BEEF-vdW gives an intermetallic TiZn6(0001) slab in R-3m, #166 (6.9-Å-thick slab) (remark: doubtful: it includes the strain energy of another functional's geometry) a specific surface energy of 1.1 J/m^2.

DFT (PBEsol) gives a Ge4S2SeTe(010) slab in P21/m, #11 (7.8-Å-thick slab) a specific surface energy of 0.2 J/m^2.

HSE06 hybrid DFT predicts that the (11-20) surface of CuInSn in R-3m (8.9 Å film) (remark: doubtful: it includes the strain energy of another functional's geometry) has a specific surface energy of 0.6 J/m^2.

r2SCAN meta-GGA predicts that the (111) surface of Pd6BBi2 in Fm-3m (14.5 Å film) has a specific surface energy of 0.8 J/m^2.